Simulation summary

r2SCAN+rVV10 predicts that MnRaSbF (space group P4/nmm) has a Vzz at the Sb nucleus of -3.22 ×10²¹ V/m², an EFG asymmetry (Sb) of 0.00, a Sb NQCC (absolute value) of 42.3 MHz, a highest-frequency Sb NQR line of 12.7 MHz, a Vzz at the F nucleus of 0.114 ×10²¹ V/m² and an EFG asymmetry (F) of 0.00.
r²SCAN gives InMg4Ba2Si3 (space group P-4m2) a Vzz at the Ba nucleus of 4.97 ×10²¹ V/m², an EFG asymmetry (Ba) of 0.55, a Ba NQCC (absolute value) of 28.4 MHz, a highest-frequency Ba NQR line of 14.9 MHz, a Vzz at the In nucleus of -23.3 ×10²¹ V/m² and an EFG asymmetry (In) of 0.00.